Simulation summary

[r2SCAN on rescaled PBEsol geometries] Pt (Fm-3m), free-standing 2.94 nm thick (111) film, 13 atomic layers, 300 K, current along [10-1] (remark: not checked against measurements): ballistic electrical conductance per unit width with a rigid -0.2 eV shift of the Fermi level = 70.2 G₀/nm, ballistic electrical conductance per unit width with a rigid -0.1 eV shift of the Fermi level = 72.4 G₀/nm, ballistic electrical conductance per unit width with a rigid +0.1 eV shift of the Fermi level = 57.8 G₀/nm, ballistic electrical conductance per unit width with a rigid +0.2 eV shift of the Fermi level = 50.2 G₀/nm
[rev-vdW-DF2//r2SCAN+rVV10] bare C54-TiSi2(001), tricarbonyl(trimethylenemethane)ruthenium adsorbed on a full inhibitor layer of butanal (bound by butanal → C4H7O* + H*; 3.8 per nm²), 1.57 nm² cell (remark: not checked against measurements; the inhibitors move aside, over an unknown barrier; the slab has a lower form): adsorption energy for molecular (undissociated) adsorption, negative if favourable = -0.58 eV